monoclinic RbLiCdS2 [C2/m] was studied in r2SCAN+rVV10, where its electron density of states mass equals 0.30 m_e, its effective density of conduction states at 300 K equals 4.2e+18 per cm³, its distance to the next conduction band equals 1.42 eV, its hole mass equals 1.3 m_e, its hole density of states mass equals 2.6 m_e and its effective density of valence states at 300 K equals 1e+20 per cm³. Within r2SCAN+U, monoclinic La2NiGeO6 [C2/m] is found to have an electron density of states mass of 2.9 m_e, an effective density of conduction states at 300 K of 1.3e+20 per cm³, a distance to the next conduction band of its spin of 0.37 eV, a hole mass of 1.3 m_e, a hole density of states mass of 2.7 m_e and an effective density of valence states at 300 K of 1.1e+20 per cm³.